Simulation summary

We ran PBEsol ΔSCF on r2SCAN+rVV10 geometries on a surface Zr atom (bonded to 7 O, and to O of the adsorbate; 1.7 Å below the adsorbate-free surface's top heavy atom) beside adsorbed atomic O on (-111)-oriented monoclinic ZrO2 after surface hydroxylation (4.5 × 10¹⁴ OH/cm² in bridging sites) (adsorbed at an areal density of 0.75/nm²) (remark: its lab check passed, but had no case like this; its calibration, in a metal, may not carry over; a bond of the surface opens; less sure for a transition metal in a compound) and found that its E_B(Zr 3d5/2) (adsorbate-free surface E_vac = 0, calibrated to one experimental line) is 185.96 eV.